Computed values

Th2MnC4 in Ibam by DFT-r2SCAN -> net magnetic moment 0.00 μB per atom